We ran r2SCAN ΔSCF on r2SCAN+rVV10 geometries on a surface Si atom (bonded to 3 N, and to Si of the adsorbate; 1.4 Å below the adsorbate-free surface's top heavy atom) beside reacted SiCl2 (turned into Cl2H2NSi (with NH2 from the slab, on Si)) on β-Si3N4(0001) slab terminated by 6.0 NH2 and 6.0 NH per square nanometer of surface (surface concentration Γ = 0.67 nm⁻²) (remark: its lab check passed, but had no case like this; other products may be lower) and found that its Si 2p3/2 binding energy (referenced to the vacuum level of the adsorbate-free surface, calibrated to one measured line) is 104.54 eV, its ΔEB(Si 2p3/2) relative to the substrate line is -0.13 eV, its Si 2p3/2 CLS in the initial-state approximation, relative to the substrate peak is 0.03 eV and its final-state component of the Si 2p3/2 CLS (referenced to the substrate line) is -0.16 eV.